| Formula | System | Method | Remark | Shorter forming-or-breaking B-O distance at the TS [Å] | Longer of the two B-O distances involved in the reaction at the transition state [Å] | Mo–O distance between the reacting atoms in the transition state [Å] |
|---|---|---|---|---|---|---|
| amorphous SiO2 with 4.1 OH per nm² | reaction O-[C6H12BO2]* + MoO2Cl2 → O-MoOCl2(O[C6H12BO2])* at a full inhibitor layer of pinacolborane (bound by HBpin + H* → BC6H12O2* + H2; 2.8 per nm²), less one molecule per cell,, 1.45 nm² cell | r²SCAN+rVV10 | one patch of a glass that a learned potential made; the slab has a lower form | 1.47 | 1.86 | 2.11 |